Calculated properties

Compound & Case & Method & Remark & Result \\
\hline
freestanding ZrO$_2$ membrane with ($\bar{1}$01) faces and 7 cation layers, derived from the monoclinic P21/c polymorph & bare surfaces & r2SCAN+rVV10 & not checked against measurements & avg. bond length of surface O (CN = 2) 2.00 Å; average Bader charge of 2-fold coordinated surface O -1.29 e; avg. bond length of surface O (CN = 3) 2.11 Å; average Bader charge of 3-fold coordinated surface O -1.31 e \\
freestanding Hf$_{0.5}$Zr$_{0.5}$O$_2$ membrane with (001) faces and 6 cation layers, derived from the monoclinic P21/c polymorph & alternating Hf and Zr planes, +3% biaxial strain, clean surfaces & r2SCAN+rVV10 & not checked against measurements & avg. bond length of surface O (CN = 2) 2.05 Å; average Bader charge of 2-fold coordinated surface O -1.29 e; avg. bond length of surface O (CN = 3) 2.10 Å; average Bader charge of 3-fold coordinated surface O -1.32 e \\
slab model of the orthorhombic Pca21 HfO$_2$ (001) surface (free-standing, 6 cation layers) & c as the polar axis, biaxial strain of -1.5%, OH⁻/H⁺ adsorbed on the positive/negative polar surfaces, 1 each per 25 Å² & r2SCAN+rVV10 & not checked against measurements & mean M–(μ_2-O) bond distance on the face with negative bound charge 2.00 Å; mean QTAIM charge of O coordinated by 2 cations at the negative-polarization surface -1.25 e; mean M–(μ_3-O) bond distance on the face with negative bound charge 2.15 Å; mean QTAIM charge of O coordinated by 3 cations at the negative-polarization surface -1.35 e; ⟨d(M–OH)⟩ for μ_2-OH on the P− face 2.16 Å; mean q$_{Bader}$ of OH bound to 2 cations (P− surface) -0.68 e \\